According to HSE06+D3, C₄H₁₆Cl₆N₂Pt in Immm (under 8 GPa pressure) has a V/N of 10 Å³ per atom.
At the r2SCAN+D3(BJ) level, TaMo₂Se₆ in Cm (biaxially strained by -0.8% in the (001) plane) shows a lattice parameter a of 17.34 angstrom, a unit cell dimension b of 3.338 angstrom, a cell parameter along the c axis of 6.684 angstrom, a calculated density of 7.593 g cm⁻³, an average nearest-neighbor distance ⟨dNN⟩ of 2.532 angstrom and a shortest Se–neighbor distance in the first coordination shell of 2.510 angstrom.
At the r²SCAN level, Y₅Mo₂S₁₂ in C2/m shows a DOS near EF (about ±0.4 eV) of 0.317 states/eV per atom.
According to DFT-LDA, RhAu₃Cu₄ in I4/mmm has a DOS near EF (about ±0.2 eV) of 0.353 states/eV per atom.